Compound	System	Functional	Remark	Result
zinc-blende Si₀.₅Ge₀.₅	P-B pair (P_Si–B_Ge), an ordered alloy, charge 0, atom: B with 1 P at 2.07 Å and 3 Si at 2.11 Å, part of the defect	PBEsol ΔSCF on r2SCAN geometries	such values missed their lab check, which had only other elements; one k-point can split like atoms by about 0.3 eV	ΔEB(B 1s) relative to B_Ge (q = -1) 0.84 eV
a-SiO₂ (4.1 OH/nm²)	band of the Si-O stretch of OH bonded to Si (mixed with the motion of the slab's own bonds; one mode per cell) at the reacting site before the step O-H* + O-SiCl3* → (O)2SiCl2* + HCl (earlier: SiCl4 binds at O-H and loses Cl as HCl), 1.5 nm² supercell	GGA-PBEsol	such values missed their lab check in r2SCAN+rVV10; one small patch, and a learned potential made the glass	harmonic vibrational frequency 907 cm⁻¹
Ni(CO)₂/Ni(111)	-	optB88-vdW//rev-vdW-DF2	the same calculation in rev-vdW-DF2 missed its lab check	formation energy relative to Ni(s), CH₄(g), H₂O(g) and H₂(g) 2.53 eV
product complex of the gas-phase reaction Hf(CH3)2Cp2 + Si(O)(OSiH3)3 → Hf(CH2)(CH3)Cp2 + Si(OH)(OSiH3)3	doublet; second reactant: a molecular model of a non-bridging oxygen, which is an Si-O radical; surface modeled: silica	r2SCAN-D4//ωB97X-D3(BJ)	not checked against measurements	H − H(separated reactants) at 298 K -138.8 kJ mol⁻¹
the gas-phase dissociation GeH2(NH3) → GeH(NH3) + H	-	PBE0-D3(BJ)//ωB97X-D3(BJ)	not checked against measurements	bond dissociation energy at 0 K 2.90 eV
gas-phase reaction SnMe3(CH2Ph) → SnMe3 + CH2Ph	-	a collision-limit estimate on CCSD(T)//PBE0-D3(BJ)	not checked against measurements	upper limit of log10 k∞ (k∞ in s⁻¹) at 200 °C -8.4; upper limit of log10 k∞ (k∞ in s⁻¹) at 300 °C -3.5; upper limit of log10 k∞ (k∞ in s⁻¹) at 400 °C -0.1
monoclinic hafnium(IV) oxide	Au interstitial defect, spin-polarized, total moment 0 μB at charge state +1 and 1 μB at charge state 0	HISS	one charge is never the lowest (negative U)	ΔQ in the one-dimensional configuration coordinate diagram (+1/0) 2.92 amu^½ Å; largest atom displacement on changing charge state, +1/0 0.22 Å
O at the Σ13 symmetric tilt grain boundary of hcp Ru with boundary plane (314̄0) and tilt axis [0001]	lowest-energy interstitial site, one solute atom per 0.83 nm²	r2SCAN meta-GGA	this method missed its lab check	segregation energy relative to an interstitial site in bulk Ru (negative = favorable segregation) -1.84 eV